[r2SCAN] RhAl (CsCl prototype), Σ3 (112)[1-10] symmetric tilt GB, C interstitial, solute coverage of one atom per 0.87 nm² (remark: not checked against measurements): Rice-Wang ΔW_sep per solute, most favorable free-surface site on either side of the fracture (< 0 embrittling) = -1.07 eV, W_sep(segregated) − W_sep(clean), solute at the lowest-energy site on either fracture surface = -0.20 J/m2, E_seg^FS (interstitial in bulk RhAl → lowest-energy site on either fracture surface, negative = bound) = -3.12 eV
[transition-state theory on r2SCAN+rVV10] amorphous SiO2 with 4.1 OH per nm², reaction Mo(CO)6 → Mo(CO)5* + CO at a full inhibitor layer of CF3COOH (bound by CF3COOH + OH* → C2O2F3* + H2O; 3.4 per nm²), 1.45 nm² cell, gas at 10 Pa (remark: not checked against measurements; an unconfirmed saddle; one patch of a glass that a learned potential made; the slab has a lower form; with estimated vibrations): log10 of the prefactor of the reaction from the adsorbed state in s⁻¹ at 250 °C = 12.1, log10 of the rate constant from the adsorbed state in s⁻¹ at 250 °C = -4.0